When (CH3)2NNH2 on Ru(0001) with 1.3 cod nm⁻² preadsorbed (1.59 nm² cell, cod: 1,5-cyclooctadiene) is calculated with r2SCAN+rVV10//rev-vdW-DF2 (remark: the same calculation in rev-vdW-DF2 missed its lab check on clean surfaces), the chemisorption or physisorption energy (negative if bound) is -1.63 eV.
When the 12 O atoms (those within 4 Å of the defect) at an O vacancy (charge 0; the missing O was bonded to 1 Ga and 3 Zn; nearest metals Ga at 1.6 Å, Zn at 1.7 Å, Zn at 1.8 Å, Zn at 2.7 Å and Zn at 3.0 Å) in amorphous In-Ga-Zn-O (In:Ga:Zn = 1:3:6) is calculated with r2SCAN (remark: not checked against measurements; a learned potential made the glass), the mean initial-state O 1s core-level shift (CLS) in binding energy vs. the same atoms without the defect is -0.04 eV.
When the Zn(Si) defect in 3C-SiC [No. 216] (3C polytype, charge 0, spin 1, about C3v symmetry, nucleus: Si with 4 C at 1.85 to 1.89 Å, 1.85 Å from the atom with the most spin, mean of 3 alike) is calculated with HSE06 (remark: the isotropic part lacks core polarization), the smallest-magnitude principal value of the ²⁹Si hyperfine tensor is 11.0 MHz, the middle principal silicon-29 HFC value by magnitude is 11.0 MHz and the ²⁹Si A-tensor eigenvalue of greatest magnitude is 11.5 MHz.
When the Si2Cl6* → 2 SiCl3* step on TiSi2(111) (C54 phase, Si-terminated) at a precoverage of 3.7 N(CH3)2 per nm² (1.36 nm² cell) is calculated with harmonic transition-state theory on optB88-vdW//rev-vdW-DF2 (remark: the same calculation in rev-vdW-DF2 missed its lab check on clean surfaces' barriers; only an estimate, as no saddle converged; may be too fast, as any rise to the separated fragments isn't counted), the log10 k_fwd (s⁻¹) at 200 °C is -4.1, the log10 k_fwd (s⁻¹) at 300 °C is -0.8, the log10 k_fwd (s⁻¹) at 400 °C is 1.5 and the decadic logarithm of the reactive sticking coefficient at 300 °C in the absence of blocking by the layer is -12.1.
When the polar orthorhombic Pca21 phase of ZrO2 codoped with nitrogen on 3.12% and fluorine on 3.12% of the anion sites (stress-free, Zr32O60N2F2 cell) is calculated with r2SCAN+rVV10, the average anion off-centering along the polar direction, relative to the fluorite sites is 0.283 Å.
We ran PBEsol on r2SCAN geometries on H on O's site (1.7 Å into the monoclinic HfO2(010) from the electrode's outer plane; nearest its centre are H at 0.0 Å, Pt at 1.6 Å and Hf at 2.3 Å) in a stack of monoclinic HfO2(010) between Pt(111) electrodes (remark: atoms' shifts narrowly missed their lab check; one small model of the interface) and found that its defect-induced initial-state O 1s CLS of a single atom at 3.0 Å from the centre of the defect is 0.26 eV, its defect-induced initial-state Hf 4f CLS of a single atom at 3.0 Å from the centre of the defect is 0.10 eV, its defect-induced initial-state Pt 4f CLS of a single atom at 3.2 Å from the centre of the defect is 0.05 eV, its defect-induced O 1s BE shift without final-state effects (mean of 2 atoms 3.3 Å from the defect center) is 0.12 eV, its defect-induced initial-state Pt 4f binding-energy shift for one atom 3.4 Å from the defect center (lower-valued of 2 site types at that distance) is 0.00 eV and its defect-induced chemical shift of the platinum 4f binding energy (initial state, one atom, higher-valued of 2 environments at 3.4 Å from the defect centre) is 0.12 eV.
When C migration by the interstitial mechanism in Ti5Si3 [P63/mcm] (in the fastest direction, along [001], under 1 bar each of CH4 and H2, as if the solution stayed dilute and no compound formed) is calculated with PBEsol + harmonic transition-state theory on rescaled r2SCAN geometries and vibrations (remark: not checked against measurements; a lower path may have been missed; beyond the dilute limit, so only a formal value), the log10 permeability in atoms/(m·s) at 100 °C is -6.6, the log10 permeability in atoms/(m·s) at 400 °C is 8.4 and the log10 permeability in atoms/(m·s) at 800 °C is 15.6.
When F-43m 3C-SiC with Be impurities filling 3.12% of the C sites (N_Be = 1.5×10²¹ cm⁻³) (periodic array of neutral dopants, at the undoped r2SCAN lattice, site symmetry -42m, no spin-orbit coupling) is calculated with TASK on r2SCAN geometries (remark: not checked against measurements; another form is close in energy, and other methods may prefer it), the conduction-band shift ΔE_c relative to the undoped crystal, aligned at the host cores is 0.102 eV, the spectral weight retained by the conduction band edge is 96 %, the beryllium character of the conduction band edge is 1.8 % and the minority-spin CBM minus majority-spin CBM is 0.060 eV.
We ran r2SCAN on r2SCAN+rVV10 geometries on a freestanding (111)-oriented monoclinic ZrO2 (P21/c) thin film with a thickness of 6 cation layers (bare, doped with 2 La for Zr and 1 O vacancy per 49 Å² cell, dopants in the middle layers) (remark: not checked against measurements) and found that its solution energy E_sol of La from hexagonal La2O3, with release of monoclinic ZrO2 is 0.740 eV per La and its magnitude of the doping-induced change in the vacuum-level step is 0.46 eV.
We ran HISS on Zr(Si)–H(i) in alpha-quartz SiO2 (net spin 0 μB at charge +1 and 1 μB at charge 0) (remark: one charge is never the lowest (negative U); this method missed its lab check) and found that its E(+/0) - E_VBM is 6.30 eV and its E_CBM - E(+/0) is 2.68 eV.
We ran ωB97M-V/SMD//B3LYP-D4 with 12 explicit outer waters on aqueous [Cu(C6H5N3)2(H2O)4]²⁺ (octahedral, doublet, ligand bound by 2 ring N, protonated at ring N ×2; ligand, in any protonation state: benzotriazole) and found that its Σq_IAO(outer H2O) is 0.41 e.
We ran transition-state theory with Eckart tunneling on PBE0-D3(BJ)//ωB97X-D3(BJ) on the gas-phase protolysis SiH3N(CH3)2 + CH3C(O)OH → SiH3OC(CH3)(O) + HN(CH3)2 (remark: the same calculation in ωB97M-V missed its lab check on rates; overstated, as the saddle lies below the reactants) and found that its log10 k_HPL at 100 °C (k in cm³/molecule/s) is -11.6, its log10 k_HPL at 200 °C (k in cm³/molecule/s) is -12.4, its log10 k_HPL at 300 °C (k in cm³/molecule/s) is -12.9 and its log10 k_HPL at 400 °C (k in cm³/molecule/s) is -13.2.